Relaxed structures from a DFT study of interstitial H near the interface of amorphous HfO2 on amorphous SiO2

They can include metastable forms and reference structures, such as a clean host or a free molecule. Learned potentials proposed many of the starting structures, and made any amorphous part.

A periodic cell (HHf80O300Si70, charge -1), relaxed in HSE06:
451
Lattice="11 11 0 -11 11 0 0 0 24.3671" pbc="T T T"
O -3.983 14.686 0.032
Hf -2.971 7.355 0.121
O 7.018 14.686 0.076
Hf -7.642 10.798 0.217
Hf 3.252 10.758 0.245
Si -3.018 13.384 0.165
Si 7.96 13.359 0.18
Hf -2.982 18.357 0.153
O 0.73 8.676 0.428
O 1.208 3.257 0.564
O 1.158 14.278 0.565
O 0.831 19.768 0.63
Hf -6.668 7.611 0.909
Hf 4.301 7.612 0.888
O -3.96 12.274 0.934
O 6.983 12.25 0.913
O -1.719 2.798 1.052
Hf -0.417 4.619 1.129
O -1.708 13.828 1.055
O -4.747 8.033 1.194
O 6.212 7.999 1.209
Hf -0.232 10.279 1.24
Hf -0.431 15.658 1.154
O -9.311 11.26 1.268
O 1.54 11.255 1.268
O -2.281 5.818 1.435
O -1.971 8.718 1.379
O -2.01 19.705 1.419
Hf -0.169 21.473 1.425
Hf -3.731 10.116 1.469
Hf 7.243 10.086 1.494
O -2.3 16.832 1.504
O -7.469 9.323 1.864
O 3.386 9.28 1.871
O -1.933 11.159 1.949
O -7.013 11.946 1.884
O 3.928 11.88 1.876
O 8.966 11.143 1.983
Hf -8.811 13.091 2.099
Hf 2.185 13.111 2.08
O 0.645 5.847 2.285
O 0.64 16.903 2.287
O 3.445 6.712 2.47
O 4.167 14.372 2.494
O 3.422 17.727 2.468
O -6.84 14.422 2.557
Hf 5.625 12.948 2.694
Hf -5.355 12.998 2.734
O 0.118 1.327 2.775
O 0.209 9.084 2.921
O -5.148 10.841 2.921
O 5.8 10.799 2.929
O 7.357 13.991 2.942
O 0.212 12.589 2.981
O -3.611 14.04 2.992
O 0.174 20.171 3.017
Hf -1.768 1.881 3.103
Hf -3.131 4.95 3.144
Hf -1.74 12.912 3.079
O -1.211 4.123 3.194
Hf 1.642 7.61 3.242
O -1.161 15.148 3.225
Hf 1.616 18.671 3.213
O -3.436 9.189 3.283
O 7.512 9.153 3.323
Hf -3.084 15.994 3.266
O 1.439 3.4 3.441
Hf -1.661 8.29 3.413
O 1.647 14.566 3.417
Hf -1.682 19.319 3.428
Hf -7.274 10.49 3.5
Hf 3.69 10.459 3.508
O -5.057 5.496 3.563
Hf 4.038 5.121 3.704
Hf 3.956 16.066 3.651
O -4.996 16.53 3.677
O -8.501 12.013 3.934
O 2.532 12.02 3.93
O -2.699 6.67 4.235
Hf 0.377 4.97 4.322
O -2.788 11.621 4.336
Hf 0.41 16.032 4.325
O -0.092 7.102 4.41
O -8.245 8.799 4.435
O 8.181 11.605 4.379
O -2.631 17.7 4.354
O -0.07 18.141 4.404
O 2.741 8.768 4.475
O 2.189 5.978 4.574
O -5.677 12.716 4.648
O 5.345 12.707 4.635
O 2.201 17.03 4.604
Hf -4.317 10.143 4.835
Hf 6.656 10.13 4.865
Hf 1.123 13.028 4.994
Hf 1.158 1.993 5.104
O -0.974 2.34 5.14
O -6.307 10.19 5.197
O 4.664 10.19 5.219
O -1 13.367 5.194
O 3.887 3.906 5.333
O -1.718 9.068 5.304
O 3.895 14.918 5.331
O -1.718 20.121 5.328
O -3.38 4.433 5.359
O -4.84 8.218 5.405
O 6.15 8.195 5.48
O -3.322 15.467 5.469
Hf -4.433 6.274 5.581
O 4.476 6.32 5.576
O 4.512 17.318 5.568
O -10.714 11.187 5.729
O 0.283 11.212 5.665
O 1.288 3.918 5.831
O 1.283 14.915 5.824
Hf -4.446 17.248 5.762
O -0.85 5.299 5.98
O -0.791 16.338 6.025
Hf -6.866 8.393 6.127
Hf 9.204 11.334 6.106
Hf -1.797 11.409 6.074
Hf -1.15 7.31 6.234
Hf 4.131 8.392 6.152
Hf -1.146 18.335 6.227
Hf -6.567 13.229 6.393
Hf 4.461 13.232 6.356
Hf -1.959 3.634 6.508
Hf 2.77 5.179 6.604
O 2.433 12.669 6.628
Hf -1.869 14.663 6.602
Hf 2.778 16.184 6.596
O -3.668 10.695 6.67
O 7.291 10.674 6.705
O -8.557 12.659 6.677
O -2.973 6.787 7.014
O 0.456 8.135 7.098
O 8.383 12.852 7.142
O -2.907 17.827 7.082
Hf 0.824 10.165 7.233
O -2.625 12.888 7.151
O 0.478 19.059 7.157
O -8.206 9.729 7.333
Hf 0.833 21.104 7.276
O 2.75 9.687 7.396
O 3.167 18.041 7.447
O 3.244 7.026 7.513
O -6.053 11.543 7.481
O 4.875 11.597 7.548
O -5.091 13.898 7.633
O 5.934 13.909 7.606
O 9.805 10.331 7.8
O -1.183 10.393 7.756
O 1.214 5.658 7.915
O -5.894 8.74 7.882
O 5.091 8.807 7.887
O 0.074 3.063 8.008
O 3.436 3.746 7.953
O 0.034 14.094 8.031
O 3.455 14.709 7.952
O 1.292 16.524 8.047
O -5.104 16.805 8.026
O -5.184 5.77 8.172
Hf -4.213 12.013 8.228
Hf 6.773 12.007 8.241
O -2.157 4.331 8.373
Hf 1.859 13.295 8.52
O -2.165 15.282 8.514
Hf 1.847 2.277 8.681
Hf 1.693 7.536 8.739
O -10.109 11.431 8.742
O 0.896 11.529 8.703
Hf 1.694 18.432 8.806
Hf -3.206 6.045 8.934
Hf -6.931 10.358 8.917
Hf 4.039 10.37 8.972
Hf -3.181 17.069 8.971
Hf -0.151 4.714 9.125
O -1.209 6.575 9.202
Hf 4.923 7.406 9.316
Hf -5.88 15.041 9.277
Hf 5.152 15.013 9.282
Hf -0.143 15.666 9.27
O -1.171 17.527 9.261
Hf -6.084 7.382 9.35
O -7.496 12.304 9.452
O 3.33 12.301 9.543
O 0.432 9.032 9.569
O -4.861 10.461 9.573
O 6.096 10.467 9.588
O 8.419 12.112 9.624
O -2.546 12.169 9.639
O 0.452 19.945 9.63
O -7.793 8.517 9.651
O 3.223 8.523 9.689
Hf -0.889 10.85 9.742
O -4.063 7.612 9.82
O 6.946 7.639 9.791
Hf 10.115 10.844 9.806
O 3.928 5.794 9.943
O 3.808 16.807 9.971
O 1.469 3.839 10.145
O -4.984 13.248 10.088
O 5.976 13.211 10.073
O -4.034 4.587 10.178
O -4.105 15.665 10.193
O 1.42 14.564 10.317
H 1.392 1.629 10.402
O 1.133 6.425 10.411
O 1.091 17.276 10.502
O -1.922 9.307 10.644
Hf -2.992 13.946 10.578
Hf 8.039 13.871 10.63
O 9.08 9.277 10.671
O -1.083 3.669 10.762
Hf -0.558 7.711 10.87
O -1.124 14.742 10.918
Hf -0.574 18.685 10.908
Hf -3.928 9.362 10.989
Hf 7.067 9.38 10.986
O -7.037 14.649 11.023
O 4.002 14.661 11.076
O -0.178 11.947 11.17
O -5.886 8.355 11.318
O 5.152 8.357 11.3
O -7.036 10.624 11.252
O 3.927 10.601 11.288
O -0.531 0.922 11.392
Hf 2.601 5.168 11.442
Hf -6.74 12.69 11.402
Hf 4.178 12.682 11.44
Hf 2.619 16.113 11.48
Hf 0.454 2.601 11.641
O -2.009 6.65 11.829
O -2.042 17.622 11.848
Hf 0.294 13.649 11.926
Si 4.208 9.317 12.225
Si -6.807 9.359 12.225
O -3.637 10.877 12.187
O 7.309 10.908 12.17
O 2.348 12.809 12.411
O -3.072 13.424 12.434
O -8.52 12.848 12.45
O 7.787 13.466 12.48
O 0.39 7.824 12.564
O 0.383 18.79 12.605
O 1.087 4.378 12.741
O -5.499 12.594 12.916
O -3.709 8.177 12.967
O 7.284 8.201 12.96
O 2.941 8.732 13.025
O -8.15 8.919 13.004
O 5.404 12.553 12.957
O 1.034 15.37 13.036
O 3.488 17.02 13.023
O 3.515 5.931 13.052
Si -3.943 12.196 13.054
Si 6.973 12.194 13.074
Si -2.571 7.009 13.277
Si -2.615 18.01 13.279
O -5.76 9.731 13.439
O 5.233 9.726 13.447
O 0.451 2.372 13.803
O 0.293 12.976 13.823
O -9.54 10.948 13.947
Si 1.75 12.313 13.878
Si -9.18 12.504 13.9
O 1.613 10.728 13.972
O -3.262 5.796 14.076
Si 0.103 7.388 14.088
Si -4.769 8.679 14.146
Si 6.208 8.656 14.144
O -3.313 16.802 14.085
O -1.388 4.014 14.233
Si 0.057 18.553 14.154
Si 0.265 4.234 14.273
O -1.493 7.689 14.277
Si -8.897 9.53 14.323
O -1.552 18.713 14.281
Si 4.357 6.047 14.41
O 5.418 7.295 14.425
Si 2.21 9.3 14.371
O -1.344 15.195 14.432
Si 4.33 17.111 14.391
O 0.384 5.883 14.492
O -5.599 7.348 14.49
Si 0.264 15.555 14.502
O -3.501 11.932 14.589
O 7.446 11.904 14.592
O 5.044 15.663 14.579
O -5.952 15.592 14.665
O 0.453 17.131 14.767
O 1.051 8.363 14.962
O 2.775 12.863 14.975
O 0.918 19.647 14.951
Si -2.571 4.713 15.078
O -8.177 12.911 15.061
Si -2.638 15.825 15.195
O -3.828 9.391 15.254
O 7.107 9.359 15.287
O -7.795 9.693 15.474
O 3.292 9.482 15.557
O -3.789 3.818 15.704
Si -3.181 10.839 15.709
O 0.724 3.86 15.816
O 3.574 6.353 15.815
Si 7.67 10.836 15.752
O -3.783 14.83 15.796
O 3.47 17.342 15.764
O 0.754 14.864 15.878
Si 5.606 14.93 15.915
Si -5.401 14.876 16.017
O -1.605 10.911 16.125
O 4.98 13.461 16.177
O 9.208 10.906 16.282
O -6.034 13.413 16.338
O -1.869 5.418 16.352
Si 3.475 12.947 16.42
O -2.083 16.701 16.438
Si -7.579 12.972 16.557
O 0.323 1.436 16.875
O 0.463 12.386 16.876
Si -7.569 10.014 17.026
O 6.787 11.225 17.042
Si 0.897 2.965 17.126
Si 3.396 9.948 17.088
O -3.872 11.206 17.115
Si 4.345 6.208 17.238
O 3.341 11.542 17.177
Si 1 13.915 17.153
O 5.05 15.805 17.184
Si 4.149 17.158 17.229
O -6.018 9.835 17.293
O -7.821 11.573 17.31
O -5.962 15.739 17.284
O 2.496 2.979 17.418
O 5.643 7.16 17.411
Si -0.874 11.615 17.398
O 2.604 13.942 17.353
Si 10.02 11.664 17.469
O -5.802 7.324 17.606
O 4.83 9.581 17.676
Si -2.106 5.693 17.909
O -8.434 9.027 17.951
O 2.361 9.142 18.026
Si -1.992 16.754 18.04
O -3.464 6.48 18.099
Si -4.745 10.305 18.102
Si 6.173 10.274 18.17
O -1.727 12.761 18.187
O 9.139 12.809 18.228
O 3.298 6.616 18.393
O 3.01 17.383 18.363
O 0.142 3.473 18.479
O -0.894 6.57 18.486
O 7.114 9.013 18.543
O -0.58 10.503 18.541
O 0.291 14.382 18.538
O -0.643 17.506 18.504
Si -4.58 7.443 18.646
O -4.013 8.953 18.604
O 10.398 10.604 18.634
O -2.15 15.273 18.631
O -2.308 4.33 18.741
Si 6.564 7.497 18.69
O -3.18 17.547 18.723
Si -1.22 14.045 19.039
Si 2.668 18.836 19.042
Si -1.333 3.103 19.056
Si 2.61 7.924 19.073
O -5.058 11.196 19.401
O 5.936 11.163 19.48
O 1.21 7.479 19.651
O 1.271 18.707 19.781
Si -0.341 7.195 19.854
Si -0.254 18.248 19.885
Si -1.09 10.187 20.047
O 5.808 7.229 20.088
Si 9.89 10.197 20.121
O -5.005 7.018 20.155
O -7.239 8.305 20.156
O -1.077 8.589 20.237
O -1.11 19.588 20.201
O 3.532 8.451 20.312
O -2.582 10.739 20.314
O 8.4 10.738 20.426
Si -4.002 11.452 20.586
O -1.385 2.855 20.668
Si 6.979 11.456 20.662
O -3.817 13.035 20.747
O -1.355 13.836 20.651
O 7.154 13.045 20.773
O -0.55 6.138 21.069
Si -6.223 7.488 21.118
Si 4.644 7.598 21.132
O -0.102 10.931 21.1
O -0.461 17.202 21.111
O 10.873 10.878 21.217
Si -2.706 2.819 21.612
Si -2.683 13.815 21.588
O 3.889 6.284 21.692
O 3.931 17.245 21.706
O -4.663 10.881 21.929
O -3.242 15.284 21.939
O -3.258 4.287 21.98
O 6.294 10.926 22.012
O -5.586 8.442 22.282
O 5.353 8.474 22.313
O 1.02 7.506 22.519
O 0.981 1.876 22.593
Si -0.343 6.566 22.622
Si 0.41 11.338 22.569
O 0.969 12.876 22.578
O -5.822 15.239 22.64
Si -10.579 11.339 22.657
O 5.165 15.199 22.699
Si -0.344 17.623 22.675
O 1.014 18.559 22.677
O 2.577 4.119 22.776
O 2.564 15.11 22.794
Si 3.854 5.149 22.86
O 1.707 10.287 22.893
Si 3.851 16.129 22.894
Si -4.848 9.708 22.985
Si 6.089 9.724 23.034
O -9.273 10.303 22.976
O -2.491 13.043 23.018
O 8.481 13.028 23.03
Si -4.341 4.611 23.148
O -1.589 7.425 23.119
Si -4.326 15.623 23.106
O -1.607 18.471 23.141
Si 1.572 8.675 23.45
Si 1.971 2.8 23.506
Si 1.927 13.805 23.521
O -4.203 17.146 23.527
O -4.235 6.143 23.551
Si 1.591 19.719 23.602
O -0.202 5.343 23.68
O -0.243 16.376 23.709
O 3.143 8.625 23.836
O -3.477 9.344 23.765
O 7.461 9.345 23.804
O -0.593 11.007 23.756
O -7.808 8.645 23.869
O 10.455 11.06 23.888
O -7.882 12.797 24.052
O 3.039 12.794 24.128
O -5.695 10.306 24.244
O 3.921 5.933 24.262
O 5.207 10.271 24.291
O 3.909 16.93 24.283
